Computed values

With r2SCAN+U, we obtain for Sr$_3$LaMn$_2$W$_2$O$_{12}$ (space group P1, No. 1) (at 600 K) a third- to second-order force ratio F$_3$/F$_2$ in percent at classical thermal displacements of 24, a four-phonon percentage of the total scattering rate of heat-carrying phonons of 12 and a Wigner coherence term as a percentage of total κ$_L$ of 39.

With r2SCAN+rVV10, we obtain for Mg$_3$In$_2$S$_6$ (space group R3, No. 146) (at 600 K) a third- to second-order force ratio F$_3$/F$_2$ in percent at classical thermal displacements of 29, a four-phonon percentage of the total scattering rate of heat-carrying phonons of 15 and a Wigner coherence term as a percentage of total κ$_L$ of 10.

With r2SCAN, we obtain for PdTiF$_6$ (space group R$\bar{3}$, No. 148) (at 600 K) a third- to second-order force ratio F$_3$/F$_2$ in percent at classical thermal displacements of 29, a four-phonon percentage of the total scattering rate of heat-carrying phonons of 31 and a Wigner coherence term as a percentage of total κ$_L$ of 21.

Calculations on Rb$_2$K$_2$HgSb$_2$ (space group R$\bar{3}$m, No. 166) (at 300 K) with r2SCAN+rVV10 yield a third- to second-order force ratio F$_3$/F$_2$ in percent at classical thermal displacements of 30, a four-phonon percentage of the total scattering rate of heat-carrying phonons of 14 and a Wigner coherence term as a percentage of total κ$_L$ of 8.